First-principles data

According to r2SCAN meta-GGA, a neutral Ti antisite on the Ni site in AlNiPdTi in F-43m (supercell size: 32 atoms, reference: pure elements) has a formation energy of 0.72 eV. According to TM, a neutral Hf antisite on the Ti site in Hf2TiCr2N5 in R-3m (supercell size: 40 atoms, reference: pure elements) (remark: doubtful: it includes the strain energy of another functional's geometry) has a formation energy of -0.05 eV. At the r2SCAN meta-GGA level, SnBr2 in P6_3/m shows an enthalpy of formation of -0.95 eV atom⁻¹. Experiment gives SnBr2 (Pnma) a formation enthalpy of -63.6 kcal/mol, or -0.919 eV/atom (single crystal, 298 K). At the DFT (PBEsol) level, the (11-20) Ni4PdCo surface in P3m1 (5.1 Å thin film) shows a mean density of states in a window of roughly ±0.2 eV centred on E_F of 1.626 states/eV per atom, a near-E_F spin polarization of -80.50 % and a largest local spin magnetic moment μ_spin of 1.953 μB. According to HSE06 hybrid DFT, a sheet of AlB2N3 in P63/mcm (2 layers) has a calculated band-gap energy of 4.68 eV. According to r2SCAN meta-GGA, a Hg-for-Ag substitution in rock-salt AgCl in Fm-3m (substituted fraction x = 1/16) has a calculated max. energy gap near E_F of 0.506 eV and a calculated occupied-unoccupied gap of 0.000 eV. Measurements on undoped AgCl (Fm-3m) find a band gap of 3.2 eV (298 K). According to LAK, a neutral Mo antisite on the Ta site in RhMoNbTa in F-43m (supercell size: 32 atoms, reference: pure elements) (remark: doubtful: it includes the strain energy of another functional's geometry) has a formation energy of 0.93 eV. According to GW (G0W0 from r2SCAN), Mg2Pb10Te3Se6S3 in I4/mmm has a calculated band-gap energy of 0.59 eV. According to PBEsol+DMFT, a Pt-for-Co substitution (site 5 of 7) in Cu4NiCo7 in P3m1 (with 14.3% platinum) has a largest lasting magnetic moment of any d shell in the paramagnetic regime of 1.143 μB and a largest instantaneous d-shell magnetic moment of 1.722 μB. At the r2SCAN meta-GGA level, Zn3Rh4Sb in I4/mmm shows a mean density of states in a window of roughly ±0.4 eV centred on E_F of 0.251 states/eV per atom. According to r2SCAN+rVV10, a Sn-for-In substitution (site 2 of 8) in In8N5As3 in P3m1 (substituted fraction x = 1/24) has a mean density of states in a window of roughly ±0.4 eV centred on E_F of 0.102 states/eV per atom. At the HSE06 hybrid DFT level, a Te-for-S substitution (site 2 of 2) in Zn2Cd2S3Se in Fmm2 (substituted fraction x = 1/12) shows a calculated max. energy gap near E_F of 1.920 eV and a calculated occupied-unoccupied gap of 1.920 eV. At the HISS level, the (100) Cu4Pd4Mn surface in I4/mmm (7.9 Å thin film) shows a WF of 4.63 eV. According to MACE-MPA-0 (machine-learned potential), a Sn-for-Ru substitution (site 4 of 4) in Ru7Ba2O18 in P-1 (substituted fraction x = 1/7) has a substitution energy of -1.51 eV. At the vdW-DF2 level, Ga substituting for Ir in VIr3 in Pm-3m (1 in 24) shows a mean density of states in a window of roughly ±0.4 eV centred on E_F of 0.755 states/eV per atom. According to PBEsol+D3(BJ), In3PAs2 in Cm has a calculated occupied-unoccupied gap of 0.000 eV.